DFT (PBEsol) predicts that Hf4C2AsSe in P-6m2 has a density of states N(E) averaged over approximately EF ± 0.2 eV of 0.306 states/eV per atom.
r2SCAN meta-GGA predicts that NbCu3 in Fm-3m has a reflectance at 589 nm of 55.50 %, an index of refraction at 589 nm of 2.943, a k at 589 nm of 3.302, an index of refraction at 193 nm of 1.714 and a k at 193 nm of 2.248.